Computed values

r2SCAN meta-GGA run on tetragonal Ir2Re (I4_1/amd, #141) finished: magnetic moment per atom = 0.00 Bohr magnetons per atom
r2SCAN+U run on orthorhombic V2AgO5 (Pnma, #62) (remark: the magnetic order is undecided) finished: magnetic moment per atom = 0.12 Bohr magnetons per atom
r2SCAN+U run on monoclinic IrNi2O5 (Cc, #9) finished: magnetic moment per atom = 0.12 Bohr magnetons per atom
r2SCAN meta-GGA run on hexagonal MoN (P6_3/mmc, #194) finished: magnetic moment per atom = 0.00 Bohr magnetons per atom
r2SCAN meta-GGA run on Cu3TaO4 (R-3) finished: magnetic moment per atom = 0.00 Bohr magnetons per atom
r2SCAN meta-GGA run on monoclinic SrP2Se6 (C2/m, #12) finished: magnetic moment per atom = 0.00 Bohr magnetons per atom
r2SCAN meta-GGA run on monoclinic Mg2ScSi2 (P2_1/c, #14) finished: magnetic moment per atom = 0.00 Bohr magnetons per atom
r2SCAN+U run on tetragonal WMn4O5 (I4/m, #87) finished: magnetic moment per atom = 0.00 Bohr magnetons per atom
r2SCAN+rVV10 run on tetragonal Ti2GeO6 (P4_2/mnm, #136) finished: magnetic moment per atom = 0.00 Bohr magnetons per atom
r2SCAN meta-GGA run on monoclinic RbB2F7 (C2, #5) finished: magnetic moment per atom = 0.00 Bohr magnetons per atom
r2SCAN+rVV10 run on orthorhombic CoMg2Se3 (Imm2, #44) finished: magnetic moment per atom = 0.00 Bohr magnetons per atom
r2SCAN meta-GGA run on tetragonal Ti14SiO30 (P-42m, #111) finished: magnetic moment per atom = 0.00 Bohr magnetons per atom
r2SCAN+rVV10 run on tetragonal HgMgSe2 (I-42d, #122) finished: magnetic moment per atom = 0.00 Bohr magnetons per atom
r2SCAN meta-GGA run on tetragonal LaSr2O3 (P4/nmm, #129) finished: magnetic moment per atom = 0.00 Bohr magnetons per atom
r2SCAN+U+rVV10 run on monoclinic MnBiF6 (C2/m, #12) (remark: the magnetic order is undecided) finished: magnetic moment per atom = 0.50 Bohr magnetons per atom
r2SCAN+rVV10 run on monoclinic Ge3As6S (Cm, #8) finished: magnetic moment per atom = 0.00 Bohr magnetons per atom